Calculated properties

* Ba3Ge4Pd2, slab cut parallel to the (110) plane, about 8 Å thick, orientation given in the ordered crystal's axes, with zinc in place of the outermost palladium: DFT (PBEsol) WF 3.06 eV
* Bi2O2S3Sr2 [C2/m], Se substitutional on O, site fraction 1/6: HSE06 hybrid DFT lattice parameter a 13.22 Å, cell length b 3.987 Å, unit cell dimension c 10.48 Å, avg. dopant–NN distance 2.577 Å, ΔV/V (per-atom volumes) 7.976 %
* ordered MoS1.75Te0.25 [P3m1], Fe substitutional on Mo (site 4 of 4), site fraction 1/12: vdW-DF2 (remark: doubtful) total spin moment m_s of the cell 0.474 μ_B, largest single-site spin moment (m_max) 0.251 μ_B
* ordered Cd0.8Hg0.2Te0.2S0.2Se0.6 [Pm]: HSE06 hybrid DFT computed energy gap 0.95 eV
* Al6Ni5Pt [Pmmm], neutral Pt-on-Al antisite (next to 6 Al and 8 Ni), 24-atom supercell: DFT-LDA DOS within ~0.4 eV of E_F 0.475 states/eV per atom
* OsHBr2Cl4 [C2/m]: r2SCAN+D3(BJ) (remark: doubtful) hole eff. mass (directional harmonic avg.) 2.143 m_0
* B2IrNi3 [C2/m]: SevenNet-l3i5 (machine-learned potential) (remark: doubtful: it relaxed to a cell whose proportions differ from the given one's by over 8%) cell volume per atom 10.5 Å^3/atom
* Se10Sn4Ta [P-3m1], neutral Sn vacancy (site 2 of 2), 45-atom supercell: rev-vdW-DF2 (remark: doubtful: the cells may differ in a second way, such as a distortion that only some of them made, so their differences needn't come from the stated change) DOS within ~0.4 eV of E_F 0.214 states/eV per atom